GGA-PBEsol predicts that ordered Mg₀.₂₅Zn₀.₇₅O (space group P3m1, No. 156) has a CBM effective mass of 0.20 m₀. GLLB-SC gives an ultrathin sheet of GeBi₂Te₄ (ΔL/L_0 = +1.6% along the in-plane direction orthogonal to a shortest lattice vector, other dimensions clamped) a CBM effective mass of 0.13 m₀. PBE+D3(BJ) predicts that Ga2AlAs3 (space group C2221) has a CBM effective mass of 0.05 m₀. WC gives ordered YIn₀.₅Ga₀.₅O₃ (space group P6̄m2, No. 187) a CBM effective mass of 0.38 m₀. PBEsol+D3 predicts that ordered Sn₁.₅Ge₀.₅SiN₄ (space group Pm, No. 6) (uniaxial strain ∥ [001]: -2%) has a CBM effective mass of 0.24 m₀. GGA-PBEsol predicts that Sr₂TiSnO₆ (space group Pmm2, No. 25) (at 7.5 gigapascals) (remark: doubtful) has a CBM effective mass of 0.74 m₀. revTPSS predicts that ordered SrHf₀.₅Zr₀.₅O₃ (space group Fm3̄m, No. 225) has a CBM effective mass of 0.48 m₀. GGA-PBEsol predicts that Ba₃ZrTi₂O₉ (space group P4/mmm, No. 123) (+1.5% shear deformation between [110] and [001]) has a CBM effective mass of 0.63 m₀. rev-vdW-DF2 predicts that MoSeTe (space group P3̄m1, No. 164) (ε_biax = +2.4% in the (0001) plane, all other strains zero) (remark: doubtful) has a CBM effective mass of 0.83 m₀. rev-vdW-DF2 gives an ultrathin sheet of ordered GeSe₀.₅Te₀.₅ (+1% in-plane uniaxial strain perpendicular to the shortest lattice vector) a CBM effective mass of 0.37 m₀. GGA-PBEsol gives Mg₆O₅S (space group P2/m, No. 10) (-2.25% strain along [010], no Poisson relaxation) a CBM effective mass of 0.32 m₀. mBJ predicts that 6H-SiC ((0001) biaxial strain, ε = +0.8%) has a CBM effective mass of 0.54 m₀. Experiment gives unstrained SiC (6H, P63mc) an electron mass of 0.69 m_e. GGA-PBE gives Cd₃Ga₂SnO₈ (space group Cm, No. 8) ((100) biaxial strain, ε = -2%) a CBM effective mass of 0.14 m₀. GGA-PBE gives ordered CdS₀.₇₅Se₀.₂₅ (space group P3m1, No. 156) ((0001) biaxial strain, ε = -1%) a CBM effective mass of 0.10 m₀. GGA-PBEsol predicts that ordered MgGe₀.₅Si₀.₅P₂ (space group I4̄, No. 82) (at 10 gigapascals) (remark: doubtful: the gap is so narrow that the bands may be inverted) has a CBM effective mass of 0.35 m₀. r2SCAN meta-GGA gives InGa5P3As3 (space group Cm) (-1.5% biaxial strain in the (001) plane) a CBM effective mass of 0.13 m₀. GGA-PBEsol predicts that kyanite (Al₂SiO₅) (uniaxial strain ∥ [001]: -3%) has a CBM effective mass of 0.41 m₀. GGA-PBEsol predicts that RbBr₂Cl (space group P4/mmm, No. 123) has a CBM effective mass of 0.26 m₀. r2SCAN+D3(BJ) gives TaNb2VO10 (space group Pm) (-1.5% uniaxial strain along [100]) (remark: doubtful) a CBM effective mass of 1.55 m₀. DFT-LDA predicts that Ge₂N₂O (space group Cmc2₁, No. 36) has a CBM effective mass of 0.37 m₀. PBE+D3(BJ) predicts that CdHg₂Te₃ (space group C2, No. 5) (uniaxial strain ∥ [100]: +1.5%) has a CBM effective mass of 0.33 m₀. GGA-PBEsol gives ordered PbMo₀.₅W₀.₅O₄ (space group I4̄, No. 82) (remark: doubtful) a CBM effective mass of 1.24 m₀. PBE+D3(BJ) gives Sb4Se3Te3 (space group Pmn21) (remark: doubtful: the k-points may have missed a band edge, or a crossing of bands) a CBM effective mass of 0.17 m₀. GGA-PBE predicts that HfSiC₂ (space group P3m1, No. 156) (remark: doubtful) has a CBM effective mass of 0.69 m₀.